crystal & system & theory & newly formed Ir–Si bond distance in product 1 [Å] & Ir-Si Mayer BO (bond formed, product 1) & Hirshfeld partial charge on the Ir atom of the first product [e] & H-C bond length in the second product (bond formed by the reaction) [Å] & MBO(H–C) for the new bond in the second product \\
\hline
gas-phase silylation Ir(cod)Cp + SiH4 → Ir(SiH3)(cod) + CpH & cod: 1,5-cyclooctadiene & ωB97X-D3(BJ) & 2.38 & 0.93 & 0.15 & 1.11 & 0.92 \\